Formula  Symmetry  Case  Functional  Result
Eu2CdBi2  Cmc21, no. 36  -  r2SCAN+rVV10  ΔHf -0.9 eV atom⁻¹
CrWMo2O6  R3, no. 146  -  r2SCAN+U  maximum local moment m_max 2.44 μB; μ0M 0.00 T; energy of the lowest non-ferromagnetic order relative to the ferromagnetic state -217 meV per magnetic atom
Na6SbSI  F-43m, no. 216  -  r2SCAN+rVV10  modulus of rigidity (G) 7.3 GPa; Young's modulus 19 GPa
olivine-type LiInGeO4  -  -  DFT (r2SCAN)  calculated Eg^dir 3.17 eV
Ag4SiO4  P42/nmc  no spin  DFT (r2SCAN)  ΔHf -1.0 eV atom⁻¹
Mo2Ni3P  P63/mmc, no. 194  -  DFT (r2SCAN)  maximum local moment m_max 0.39 μB; μ0M 0.20 T; abs(P(EF)) 35 %; energy of the lowest non-ferromagnetic order relative to the ferromagnetic state 1.2 meV per magnetic atom
AgGaSeS  P21/c, no. 14  -  DFT-PBE  V/N 24 Å³ per atom
vacancy-ordered double perovskite Rb2PtBr6  Fm-3m  -  HSEsol  calculated bandgap energy 2.2 eV